formula; symmetry; system; functional; remark; result
interstitial H at the coincidence interface of Si-terminated CoSi2(111) with N-terminated wurtzite AlN(000-1); -; 1.10 nm² of interface per solute atom, surface cell ratio 9:13, relative rotation 13.9°, residual AlN strain 0.7% / 0.7%; RPBE; "the same calculation in r2SCAN missed its lab check; an idealized interface, with no sites tried inside the AlN; the conductor would break within itself first; includes a transfer of charge that parted faces wouldn't have"; free-surface minus interface segregation energy per solute atom (Rice-Wang, negative = embrittling), with the solute on the AlN fracture surface -2.02 eV
insertion SiHCl3(g) + SiCl2(g) → SiHCl2SiCl3(g); -; -; transition-state theory with Eckart tunneling on PW6B95-D3(BJ)//ωB97X-D3(BJ); "the same calculation in ωB97M-V missed its lab check on rates; may be far slower at low pressure"; "log10 of the high-pressure-limit rate constant (cm³ molecule⁻¹ s⁻¹) at 100 °C -20.7; log10 of the high-pressure-limit rate constant (cm³ molecule⁻¹ s⁻¹) at 200 °C -19.5; log10 of the high-pressure-limit rate constant (cm³ molecule⁻¹ s⁻¹) at 300 °C -18.7; log10 of the high-pressure-limit rate constant (cm³ molecule⁻¹ s⁻¹) at 400 °C -18.1"
CH3C(CH3)N* dissociation to CH3C(CH2)N* + H* on the NiSi(111) surface exposing both Ni and Si; -; -; optB88-vdW//rev-vdW-DF2; not checked against measurements; ΔE_rxn (species adsorbed separately) -0.46 eV
the reaction Al(dmap)I* → Al(dmap)* + I* on Al-terminated θ-CuAl2(001); -; dmap: 1-dimethylamino-2-propoxide; harmonic transition-state theory on rev-vdW-DF2; "this method missed its lab check on barriers; a lower minimum than the products' lies just after the saddle"; log10 of the reverse rate constant in s⁻¹ at 300 °C, per site at unit coverages 12.1
Al2O3 on (0001)-oriented Al0.25Ga0.75N; -; "Al atom (bonded to 2 O at 1.78 to 1.87 Å and 2 N at 1.79 to 1.85 Å; 1.7 Å from the defect's centre; 0.7 Å into the amorphous Al2O3 from the interface at the N face (000-1) of Al0.25Ga0.75N) at an O vacancy (charge 0; 1.1 Å into the amorphous Al2O3 from the interface at the N face (000-1) of Al0.25Ga0.75N) in a stack"; HSE; "one small model of the interface; the glass has partly ordered; atoms move off their sites"; Al IAO charge (ground state) 1.18 e
the hcp Ru(0001) / 3 atomic planes of O-terminated rutile RuO2(100) / hcp Ru(0001) junction; -; listed from the bottom up, matched at 12:5:12 surface cells, strained by up to 3%, close-packed rows parallel; r²SCAN; "an idealized interface; a layer is distorted or partly rebuilt; a lower structure may exist"; "interlayer distance from the RuO2 to the overlying Ru 1.30 Å; min. O-Ru interatomic distance, RuO2/Ru (top interface) 1.94 Å; shortest Ru-Ru distance (between the RuO2 and the upper Ru) 2.63 Å"
first transition state in the aqueous cleavage of the Nb-N bond of NbO(OH)2-NHNbO(OH)2 (a cluster model of the oxidised surface of a nitride of Nb) by HF with H3O⁺; -; "3 further explicit waters, etchant at 1 mol/L, its parts already together, a path on which the metal first binds the new group; at this point: Nb-F forms and H transfer"; ωB97M-V/SMD//B3LYP-D4; -; "WBI of the Nb–N bond to the leaving group 0.50; intrinsic atomic orbital (IAO) charge on the Nb center 1.81 e; IAO atomic charge on the departing N atom -0.95 e; Wiberg bond index of the forming Nb–F bond 0.07"
isolated system of one neutral indium atom and one neutral bismuth atom; -; most stable electronic state found within the spin-unrestricted approach; scalar-relativistic CCSD(T); unlike r2SCAN's; net number of unpaired electrons at 2.2 Å 0.00
amorphous HfO2 with 6.7 OH per nm²; -; "reaction MeSH → SMe* + H* (by S-H scission; MeSH = methanethiol), 1.19 nm² cell, gas at 10 Pa"; transition-state theory on r2SCAN+rVV10; "this method missed its lab check on sticking probabilities; one patch of a glass that a learned potential made; other bonds change too; with estimated vibrations"; "log10(A / s⁻¹) for the reaction from the adsorbed state at 250 °C 13.5; log10(k/s⁻¹) from the adsorbed state at 250 °C 10.1"
180° domain wall on the (21-30) plane in wurtzite AgI; -; kinked IDB*, kink spacing 2½ cells, migrating by kink motion; HSE06 on r2SCAN+rVV10 geometries; "not checked against measurements; small changes of the gap are unreliable"; "calculated band gap (of a single domain, on the supercell's k-mesh) 2.53 eV; calculated band gap (with the walls, on the supercell's k-mesh) 2.46 eV; VBM shift relative to a single domain -0.02 eV; conduction band edge energy referenced to the single-domain conduction band edge -0.09 eV"
Si; Fd-3m; V dopant on the Si lattice site at the Shockley partial with 90° between its line and Burgers vector, Burgers vector 1/6⟨112⟩, line along ⟨110⟩, glide plane (111), core structure: glide set, with the double-period reconstruction, one defect per 15.4 Å of line; HSE06 on r2SCAN geometries; the same calculation in r2SCAN missed its lab check; "defect–dislocation binding energy for q = -1, positive for attraction 0.99 eV; defect–dislocation binding energy for q = 0, positive for attraction 1.06 eV"
an isolated pair of neutral Sr and Mo atoms; -; lowest electronic state found, positive if the Mo end is positive; scalar-relativistic r2SCAN; -; "dipole moment μ at an interatomic distance of 1.4 Å -0.15 D; dipole moment μ at an interatomic distance of 1.5 Å -0.67 D; dipole moment μ at an interatomic distance of 1.6 Å -1.26 D; dipole moment μ at an interatomic distance of 1.8 Å -2.55 D; dipole moment μ at an interatomic distance of 2 Å -2.97 D; dipole moment μ at an interatomic distance of 2.2 Å -3.62 D"
gas-phase reaction [GaCl2(OiPr)]2 → 2 GaCl2(OiPr); -; -; CCSD(T)//PBE0-D3(BJ); not checked against measurements; ΔH_diss(298 K) 243.8 kJ/mol
ZrO2 in the tetragonal P42/nmc structure with Ga replacing 6.25% of the cations, charge-balanced by vacancies on 1.56% of the O sites; -; on a (001) polar-phase template at 0% epitaxial strain, in its own energetically favored orientation, one Zr30Ga2O63 quasirandom configuration; r2SCAN+rVV10; not checked against measurements; direction-averaged optical permittivity 4.99
N on O's site in amorphous In-Ga-Zn oxide (In:Ga:Zn = 1:3:2); -; at an O site originally bonded to Ga at 1.85 Å, In at 2.06 Å, In at 2.12 Å, Zn at 2.47 Å, Fermi level at the conduction band minimum, against ½N2 and ½O2; HISS; "a learned potential made the glass; not checked against measurements, and a related check on crystals missed; a single hole may be bound too weakly; one site in one model"; E_form, charge state 0 4.72 eV
amorphous InGaZnO4 of low density (5.53 g/cm³); -; O atom (bonded to 2 In and 2 Zn at 2.02 to 2.22 Å), defect-free, quenched sample 6; HSE06 on r2SCAN geometries; "such values missed their lab check; a learned potential made the glass"; ¹⁷O QCC (C_Q) 1.56 MHz
thermal ALD of Ir on Ir(111) from Ir(C2H4)2Cp, then chd; -; doses: 10 Pa for 2 s then 100 Pa for 10 s, with 5 s purges, chd: 1,3-cyclohexadiene; a mean-field microkinetic model on rev-vdW-DF2 (worse than guessing on published processes); "this model missed its lab check; the model has no sink for the precursor's carbon, so any that stays limits growth; the precursor may go on decomposing, so the real window may end far lower; the film may be impure"; lower limit of the ALD temperature window (scanned from 50 to 400 °C) 200 °C
gas-phase dissociative electron attachment e⁻ + HfMeF → HfF⁻ + CH3; -; -; CCSD(T)//ωB97X-D3(BJ); "not checked against measurements; the spin-orbit correction may lower a closed shell slightly too much"; thermochemical threshold at 0 K 2.82 eV
cleavage of the TaCl3(NSi2H6)–Cl bond in gas-phase TaCl4(NSi2H6); -; -; ωB97M-V//ωB97X-D3(BJ); not checked against measurements; BDE at 0 K 3.82 eV
AlAs; -; Au replacing Al; HSE; -; "dNN(Au–As) at q = +1 2.48 Å; Au off-site displacement, q = +1 0.13 Å; dNN(Au–As) at q = 0 2.48 Å; Au off-site displacement, q = 0 0.20 Å; dNN(Au–As) at q = -1 2.49 Å; Au off-site displacement, q = -1 0.10 Å"
surface-bound AlCl on aluminum-terminated Al3Ti(110); -; -; RPBE//rev-vdW-DF2; the same calculation in rev-vdW-DF2 missed its lab check; "binding energy to the surface (negative if bound) -1.78 eV; ΔEf (vs. Al(s), HCl(g), H2(g)) -1.44 eV"
surface-bound AlBr2Cl on aluminum-terminated Al3Ta(110); -; -; RPBE//rev-vdW-DF2; the same calculation in rev-vdW-DF2 missed its lab check on binding energies; "harmonic Gibbs free energy of adsorption at 10 Pa and 200 °C -0.13 eV; harmonic Gibbs free energy of adsorption at 10 Pa and 300 °C 0.13 eV; harmonic Gibbs free energy of adsorption at 10 Pa and 400 °C 0.40 eV"
SiC; P6_3mc; Tl_Si at a single Shockley stacking fault (1SSF) of type (3,1) on (0001), 4H polytype, Zhdanov stacking sequence running towards the silicon face, in the -1 charge state; r2SCAN (VASP); -; "thallium Bader net charge at the nearest site to the fault plane 0.8 e; minimum Tl–C separation for the site nearest the fault plane 2.160 Å; off-center displacement of Tl at the site closest to the fault plane 0.01 Å; Bader charge of Tl far from the fault 0.8 e; shortest Tl–C bond length far from the fault 2.163 Å; off-site shift Δr(Tl) at a site remote from the fault 0.01 Å"
α-quartz SiO2; -; O monovacancy paired with B replacing Si, charge +1, C1 symmetry, local vibrational mode: the 3rd highest of 4, in a phonon gap; r²SCAN; its lab check passed, but had no case like this; change in harmonic wavenumber when the defect's boron-11 atom is replaced by boron-10 6.9 cm^-1